Crystal	Space group	Theory	Incompressibility [GPa]
Ag2TlBSe4	I-4	MACE-MPA-0 (machine-learned potential)	49
MgYPdAu	F-43m	PET-OMAD-S (machine-learned potential)	92
Al3GaC2O2	Fmm2	PBEsol	147
trigonal Ti<sub>3</sub>MoCu<sub>2</sub>	P-3m1, #164	EAM (force field)	113
monoclinic YLuGa<sub>2</sub>Te<sub>6</sub>	Cm, #8	PET-MAD-S 1.6+D3(BJ) (machine-learned potential)	27
MoNi2	P6/mmm	PBEsol	262
Lu3ScC2Cl4	Pm	HSE06+D3(BJ)	52
La2GaSi2	P4/mbm	PBEsol	65
rhombohedral CsBiSTe	R3m, #160	PBEsol	33
cubic MgHf<sub>3</sub>C<sub>4</sub>	Pm-3m, #221	HSE06	207
trigonal TiPt<sub>3</sub>S<sub>8</sub>	P-3m1, #164	rVV10	49
CaZnAl	Imma	PBEsol	57
monoclinic Ag<sub>2</sub>CdGeTe<sub>2</sub>Se<sub>2</sub>	C2, #5	MACE-MPA-0 (machine-learned potential)	37
monoclinic yttrium orthoniobate	P2/c, #13	PBEsol	161
monoclinic Ga<sub>3</sub>Al<sub>2</sub>N<sub>4</sub>As	Cm, #8	SevenNet-l3i5 (machine-learned potential)	125
rhombohedral Sb<sub>4</sub>Se<sub>3</sub>	R-3m, #166	rVV10	38